Calculated properties

Formula & Symmetry & Case & Theory & Result \\
\hline
SrHf2ZrN4 & P2/m & - & r2SCAN & volume 13 Å^3/atom \\
TaTiAgSrO₆ & R3 & (022̄1) slab & r2SCAN & surface energy γ 1.1 J/m2 \\